Computed values

At the r²SCAN+rVV10 level, the etch step (*Si)(*SiH)2SiH + H2O2(g) → (*Si)(*SiH)2Si(OH) + H2O(g) (H2O2 replacing H) on Si(110), with one H on each top Si atom (1.25 nm² cell) shows a newly formed Si–O bond distance in the product state of 1.66 Å.
At the r2SCAN meta-GGA level, an O atom (bonded to 2 Ga and 1 Zn; to 2 Ga and 2 Zn without the defect; 2.86 Å from the defect) at interstitial H (charge +1; as a hydroxyl; nearest metals Zn at 2.4 Å, Ga at 2.4 Å, Ga at 2.5 Å, Zn at 2.6 Å and Ga at 2.7 Å) in non-crystalline Ga-Zn oxide of metal composition Ga:Zn = 2:1 (remark: such values missed their lab check; a learned potential made the glass) shows a NQCC C_Q for ¹⁷O of 4.61 MHz and a quadrupolar asymmetry parameter η_Q of 0.31.
According to GGA-PBEsol, the band of the bend of NH bonded to Al and Hf (mixed with the antisymmetric Hf-N stretch of NH2 bonded to Hf; the lower in wavenumber of 2 such; one mode per cell) at the reacting site after the step N-H* + N-Hf(NH2)3* → (N)2Hf(NH2)2* + NH3 (earlier: HfCl4 binds at N-H and loses Cl as HCl, then NH3 replaces the grafted group's Cl with NH2, releasing HCl (three times)) on AlN(10-10) passivated with one NH2 group on every outermost Al and one H atom on every outermost N (0.9 nm² cell) (remark: the product may have lower forms) has a harmonic vibrational wavenumber ν̃ of 551 cm-1.
According to TASK on r²SCAN geometries, GaSb:Ge (F-43m, N_Ge = 2.7×10²⁰ cm⁻³, 1.56% of Sb sites) (periodic array of neutral dopants, at the undoped r2SCAN+rVV10 lattice, no spin-orbit coupling) (remark: not checked against measurements) has a band velocity renormalization v/v_undoped at the Fermi surface (corrected for Brillouin-zone folding) of 1, a Bloch spectral weight of the unfolded band at the Fermi level E_F of 99 %, a Ge contribution to the band at the Fermi level of 1.4 % and a contribution of the replaced host atom to the band at the Fermi surface before doping of 1.2 %.
At the harmonic transition-state theory on optB88-vdW//rev-vdW-DF2 level, the reaction SiH3N(CH3)2* → N(CH3)2* + SiH3* on Si-terminated IrSi(011) (axes b < a < c) precovered with 2.5 CH2CHCH2 per nm² (1.57 nm² cell) (remark: the same calculation in rev-vdW-DF2 missed its lab check on clean surfaces' barriers; the layer rearranges into a higher form than its reference, and a lower one may exist; it may split as it lands; the path may rise further; only an estimate, as no saddle converged; may be too fast, as any rise to the separated fragments isn't counted) shows a log10 k_fwd (s⁻¹) at 200 °C of 9.8, a log10 k_fwd (s⁻¹) at 300 °C of 10.3 and a log10 k_fwd (s⁻¹) at 400 °C of 10.6.
According to r²SCAN+rVV10, an O vacancy near the interface of amorphous La2O3 on amorphous SiO2 (1.2 Å into the amorphous SiO2 from interface 1, total charge 0, reaction: Si-Si + H2O → Si-OH + H-Si) (remark: one path at one site in one model; a route with other bond changes is lower; the reactants have a lower arrangement; not checked against measurements) has a forward barrier height of 1.64 eV.
According to HSE06 on r²SCAN geometries, In on Si's site at the Si core of the Lomer edge dislocation in SiC (F-43m) (Burgers vector 1/2⟨110⟩, line along ⟨110⟩, glide plane (001), core structure: 5/7 ring, one defect per 12.3 Å of line) (remark: not checked against measurements; the crystal between the cell's cores is strongly sheared) has a lowest-formation-energy charge state in the dislocation core, E_F at midgap of -1 e, a thermodynamically stable defect charge state in bulk, midgap Fermi level of -1 e, a (0/-1) transition level above the bulk valence band maximum for the defect at the dislocation core of 0.76 eV, a charge transition level ε(+1/0) in the bulk, relative to the VBM of 0.03 eV and a charge transition level ε(0/-1) in the bulk, relative to the VBM of 0.47 eV.
According to HSE06 on r²SCAN+rVV10 geometries, polar orthorhombic (Pca21) HfO2 with Ba on 6.25% of the cation sites and W on 6.25% of the cation sites (stress-free, one quasi-random Hf28Ba2W2O64 cell, uniform polarization reversal with oxygen crossing the cation planes, through Pbcm) (remark: not checked against measurements) has a polarization switching barrier of 149.4 meV per formula unit.
According to r2SCAN meta-GGA, a Ga–N defect pair (Ga_Al–N_O) in sapphire (Al2O3) (charge +3, atom: Ga with 5 O at 1.82 to 2.12 Å, part of the defect) has a ground-state Bader charge of Ga of 1.93 e.
At the r²SCAN molecular dynamics level, the recoil ejection of SO from the surface of monolayer of MoS2, then modified (added O: 8.6 per nm²) (kick along the outward normal to the group SO as a whole, which has 2 S-O bonds to the surface and whose S lies 3.25 Å below the highest atom, 1.40 nm² cell at 0 K, one trajectory after a recoil of 3.075 eV, the departing fragment being the kicked atoms with any ligands that hung on them, less any that have broken away) (remark: may be off, as the trajectory didn't conserve energy well) shows a fragment magnetic moment from atomic-sphere integration, t = 146.37 fs of 0.05 μ_B, a fragment magnetic moment from atomic-sphere integration, t = 179.37 fs of 0.02 μ_B, a fragment magnetic moment from atomic-sphere integration, t = 215.36 fs of 0.01 μ_B, a fragment magnetic moment from atomic-sphere integration, t = 263.36 fs of 0.00 μ_B, a fragment magnetic moment from atomic-sphere integration, t = 314.36 fs of 0.00 μ_B and a fragment magnetic moment from atomic-sphere integration, t = 377.36 fs of 0.00 μ_B.
According to r2SCAN meta-GGA, polar o-phase (Pca21) HfO2 containing uncompensated O vacancies at a site concentration of 3.12% (clamped to the polar phase's (001) plane at +2% biaxial strain, in its own lowest orientation, Hf32O62 cell) (remark: not checked against measurements) has a calculated bandgap (counting any defect levels) of 1.52 eV.
According to PBEsol on r²SCAN+rVV10 geometries, a free-standing (011) slab of nonpolar orthorhombic (Pbcn) HfO2 with 8 cation layers (indexed on a 4.9 × 5.7 × 5.2 Å cell, with 3 H2O taken up on each face per 38 Å² cell) (remark: the same calculation in r2SCAN+rVV10 missed its lab check) has a surface energy (mean of both faces, relative to the crystal and free H2O at 0 K) of -0.21 J/m² and a total-energy change on adsorption per H2O added to the pristine slab (negative if stabilizing) of -1.505 eV.